Simulation summary

Calculations on the band of the O-H stretch of weakly hydrogen-bonded OH bonded to Si (one mode per cell) at the reacting site before the step O-HfCl3* + H2 → O-HfHCl2* + HCl (earlier: HfCl4 binds at O-H and loses Cl as HCl) on hydroxylated α-cristobalite SiO2(101) (single silanols, 4.9 OH/nm²) (1.6 nm² cell) with PBEsol (remark: such values missed their lab check in r2SCAN+rVV10) yield a harmonic wavenumber of 3578 cm-1. Calculations on the band of the antisymmetric N-H stretch of hydrogen-bonded NH2 bonded to Si (one mode per cell) at the reacting site after the step N-H* + Hf(NMe2)4 → N-Hf(NMe2)3* + HNMe2 on a-Si3N4 with NH2 and NH surface densities of 4.3 and 4.3 nm⁻² (1.2 nm² cell) with rev-vdW-DF2 (remark: such values missed their lab check in r2SCAN+rVV10; one small patch, and a learned potential made the glass; the product may have lower forms) yield a harmonic wavenumber of 3524 cm-1. Calculations on a defect pair of a native O interstitial and Hf-site Si in ferroelectric orthorhombic HfO2 (charge -2, at a 3-fold site of O, C1 symmetry, local vibrational mode: the 3rd highest of 3 found about its light atoms) with HSE06 at r²SCAN's lattice (remark: its lab check passed, but had no case like this; may lie within the host's longitudinal optical band) yield a harmonic wavenumber of 834 cm-1. With rev-vdW-DF2, we obtain for the band of the twist of NH2 bonded to Hf and Si (one mode per cell) at the reacting site after the step N-H* + Hf(NEtMe)4 → N-Hf(NEtMe)3* + HNEtMe on Si(100)-(2×1), with one NH2 and one H on each dimer, and every NH2 on the same side of the row (1.2 nm² cell) (remark: the product may have lower forms) a harmonic wavenumber of 921 cm-1.